First-principles data

r²SCAN+rVV10 run on tetragonal (P42/nmc) ZrO2 with Sc on 6.25% of the cation sites and compensating vacancies on 1.56% of the O sites, clamped to the polar phase's (001) plane at +1% biaxial strain, in its own lowest orientation, one quasi-random Zr30Sc2O63 cell finished: volume per cation = 34.29 Å3, σin-plane, mean (+ tensile, − compressive) = 5.4 GPa
r²SCAN+rVV10 run on layered hexagonal ZnO alloyed with Be (50% of the cation sublattice), flat layers imposed, stress-free, one quasi-random Zn24Be24O48 cell finished: volume per cation = 18.94 Å3, lattice parameter ratio c/a = 1.584
r²SCAN+rVV10 run on polar o-Hf0.5Zr0.5O2 with 3.12% of the cations replaced by Ca and 1.56% of the O sites left vacant as compensation, clamped to the polar phase's (001) plane at -1% biaxial strain, in its own lowest orientation, one quasi-random Zr16Hf15CaO63 cell finished: volume per cation = 33.23 Å3, σin-plane, mean (+ tensile, − compressive) = -4.7 GPa
r²SCAN+rVV10 run on w-AlN:Yb with Yb at 25% of cation sites, stress-free, one quasi-random Al36Yb12N48 cell finished: volume per cation = 23.49 Å3, lattice parameter ratio c/a = 1.556, ū (cell-averaged internal parameter) = 0.3901
r²SCAN+rVV10 run on Ti-doped tetragonal ZrO2 (P42/nmc) with 6.25% of the cation sites substituted, stress-free, one quasi-random Zr30Ti2O64 cell finished: volume per cation = 33.47 Å3
r²SCAN+rVV10 run on Ce-doped tetragonal Hf0.5Zr0.5O2 (P42/nmc) with 12.5% of the cation sites substituted, clamped to the polar phase's (111) plane at +2% biaxial strain, in its own lowest orientation, one quasi-random Hf14Zr14Ce4O64 cell (remark: the tetragonal cell is distorted, and is tetragonal only on average) finished: volume per cation = 34.78 Å3, σin-plane, mean (+ tensile, − compressive) = 2.5 GPa
r²SCAN+rVV10 run on Zn-Si co-doped wurtzite Al0.75Sc0.25N with 8.33% Zn and 8.33% Si on the cation sites, stress-free, one quasi-random Al28Sc12Si4Zn4N48 cell, lowest unconstrained path found for polarization reversal in 48 formula units finished: volume per cation at the transition state = 22.62 Å3, c/a at the transition state = 1.538, theoretical bandgap (at the transition state) = 2.5 eV
r²SCAN+rVV10 run on HfO2 in the polar orthorhombic Pca2_1 structure with Al replacing 12.5% and Ti replacing 6.25% of the cations, charge-balanced by vacancies on 3.12% of the O sites, stress-free, one quasi-random Hf26Al4Ti2O62 cell, lowest unconstrained path found for polarization reversal in 32 formula units (remark: the polar phase is strongly distorted) finished: volume per cation at the transition state = 32.04 Å3, theoretical bandgap (at the transition state) = 3.6 eV
r²SCAN+rVV10 run on zinc blende Al0.67Sc0.33N doped with 16.7% Lu on the cation sites, stress-free, one quasi-random Al24Sc16Lu8N48 cell finished: volume per cation = 25.14 Å3
r²SCAN+rVV10 run on polar o-ZrO2 with 6.25% of the cations replaced by Al and 1.56% of the O sites left vacant as compensation, stress-free, one quasi-random Zr30Al2O63 cell, uniform polarization reversal with oxygen crossing the cation planes, through Pbcm finished: volume per cation at the transition state = 32.74 Å3, theoretical bandgap (at the transition state) = 3.8 eV
r²SCAN+rVV10 run on polar orthorhombic (Pca21) ZrO2 with Ca on 3.12% of the cation sites and compensating vacancies on 1.56% of the O sites, clamped to the polar phase's (001) plane at -1% biaxial strain, in its own lowest orientation, one quasi-random Zr31CaO63 cell finished: volume per cation = 33.61 Å3, σin-plane, mean (+ tensile, − compressive) = -4.6 GPa
r²SCAN+rVV10 run on w-GaN:Sc with Sc at 16.7% of cation sites, (0001) film at -2% biaxial strain, one quasi-random Ga40Sc8N48 cell finished: volume per cation = 22.94 Å3, lattice parameter ratio c/a = 1.663, ū (cell-averaged internal parameter) = 0.3737, σin-plane, mean (+ tensile, − compressive) = -8.0 GPa